{"formula": "layered hexagonal MgMoN2 (0001) surface", "xc": "r2SCAN+rVV10", "E_surf [J/m²]": 3.0}
{"formula": "Au5Zn", "sg": "Cmmm", "case": "(010) surface", "xc": "r²SCAN", "E_surf [J/m²]": 1.0}
{"formula": "tetragonal NaBa2Sc2Os6Si6 (001) surface", "sg": "I4/mmm, no. 139", "xc": "r²SCAN", "E_surf [J/m²]": 0.2}
{"formula": "monoclinic Sn5O6 (310) surface", "sg": "Cc, no. 9", "xc": "r²SCAN", "E_surf [J/m²]": 0.5}
{"formula": "MgWN2", "sg": "P-6m2", "case": "(0001) surface", "xc": "r²SCAN", "remark": "may be polar", "E_surf [J/m²]": 3.2}
{"formula": "triclinic BiCuBr4 (001) surface", "sg": "P-1, no. 2", "xc": "r²SCAN", "E_surf [J/m²]": 0.0}
{"formula": "orthorhombic Ni8Ir18Sn (310) surface", "sg": "Immm, no. 71", "case": "spin-unpolarized", "xc": "r²SCAN", "E_surf [J/m²]": 2.5}
{"formula": "cubic CoNiBe2 (100) surface", "sg": "Fm-3m, no. 225", "case": "spin-unpolarized", "xc": "r²SCAN", "E_surf [J/m²]": 3.0}
{"formula": "rhombohedral TlO(OH)", "sg": "R3m, no. 160", "case": "(01-18) face", "xc": "r2SCAN+rVV10", "remark": "may be polar", "E_surf [J/m²]": 0.8}
{"formula": "rhombohedral CaLaAlGeTe2 (0001) surface", "sg": "R-3m, no. 166", "xc": "r2SCAN+rVV10", "E_surf [J/m²]": 0.1}
{"formula": "monoclinic ScGa7N8 (010) surface", "sg": "Cm, no. 8", "xc": "r²SCAN", "E_surf [J/m²]": 2.2}
{"formula": "Pd9Te4", "sg": "P21/c", "case": "(011) surface", "xc": "RPBE", "remark": "perhaps lowered by a distortion", "E_surf [J/m²]": 0.5}
{"formula": "SnNbO3F", "sg": "Pna21", "case": "(110) surface", "xc": "r²SCAN", "E_surf [J/m²]": 0.6}
{"formula": "tetragonal ScTaAl2 (112) surface", "sg": "I4/mmm, no. 139", "xc": "r²SCAN", "E_surf [J/m²]": 1.8}
{"formula": "rhombohedral GaO(OH)", "sg": "R3m, no. 160", "case": "(01-12) face", "xc": "r2SCAN+rVV10", "remark": "may be polar", "E_surf [J/m²]": 1.2}
{"formula": "tetragonal Ti2Os4AlSb (211) surface", "sg": "P4/mmm, no. 123", "xc": "r²SCAN", "E_surf [J/m²]": 2.8}
{"formula": "monoclinic Pt7Sn3 (310) surface", "sg": "C2/m, no. 12", "xc": "r²SCAN", "remark": "perhaps lowered by a distortion", "E_surf [J/m²]": 1.2}
{"formula": "KHf2As3", "sg": "P-3m1", "case": "(0001) surface", "xc": "r2SCAN+rVV10", "E_surf [J/m²]": 0.7}
{"formula": "orthorhombic BaGdO2F (010) surface", "sg": "Imma, no. 74", "xc": "r²SCAN", "E_surf [J/m²]": 0.8}
{"formula": "hexagonal Cd(SH)Br (11-21) surface", "sg": "P6_3mc, no. 186", "xc": "r2SCAN+rVV10", "E_surf [J/m²]": 0.3}
{"formula": "tetragonal SrCu9Si4 (101) surface", "sg": "I4/mcm, no. 140", "xc": "r²SCAN", "E_surf [J/m²]": 1.5}
{"formula": "orthorhombic Mg2TiSn2Se8 (011) surface", "sg": "P2_12_12_1, no. 19", "xc": "r²SCAN", "E_surf [J/m²]": 0.3}
{"formula": "Li16Zn8Al16Se39", "sg": "P1", "case": "(01-1) surface", "xc": "r2SCAN+rVV10", "remark": "may be polar", "E_surf [J/m²]": 0.7}
{"formula": "cubic Ba12Ga3O4 (110) surface", "sg": "Im-3, no. 204", "xc": "r2SCAN+rVV10", "E_surf [J/m²]": 0.5}